Calculations on Mn4BAs2 (P-62m) with GGA-PBE yield a net spin moment of 1.2 μB/atom.
With GGA-PBEsol, we obtain for MnLiSeTe (No. 8) (-1.5% uniaxial strain along [100]) a net spin moment of 0.0 μB/atom.
With PW91, we obtain for BiFeZr2Te2 (No. 115) (+3% biaxial strain in the (001) plane) a net spin moment of 0.3 μB/atom.
With RPBE, we obtain for Sn2PtFeLa (No. 119) a net spin moment of 0.5 μB/atom.
Calculations on Ni2NbZrGe2 (No. 6) with GGA-PBE yield a net spin moment of 0.0 μB/atom.
Calculations on MoCr2N3 (No. 71) with r²SCAN (remark: doubtful) yield a net spin moment of 0.7 μB/atom.
Calculations on VCaSrO4 (No. 107) with GGA-PBEsol yield a net spin moment of 0.1 μB/atom.
With GGA-PBEsol, we obtain for NiZnRb2Cl6 (No. 164) a net spin moment of 0.2 μB/atom.